2H-S2W (P63/mmc), N-vacancy pair (NS–VS), 2H polytype, at the measured lattice, charge +1, atom: W with 1 N at 1.94 Å and 4 S at 2.37 to 2.38 Å, 1.9 Å from the defect by r²SCAN ΔSCF (remark: such values missed their lab check, which had only other elements; less sure, as charge may have moved towards the hole) → W 4f core-level shift (CLS) referenced to the ideal bulk crystal 0.61 eV, ΔE_B(W 4f) due to final-state effects (vs. the pristine host) -0.12 eV
2H-Se2W (P63/mmc), N-P pair (NSe–PSe), 2H polytype, at the measured lattice, charge 0, atom: W with 1 N at 1.98 Å, 1 P at 2.43 Å and 4 Se at 2.55 to 2.58 Å, 2.0 Å from the defect by PBEsol ΔSCF on r²SCAN geometries (remark: such values missed their lab check, which had only other elements) → W 4f core-level shift (CLS) referenced to the ideal bulk crystal -0.02 eV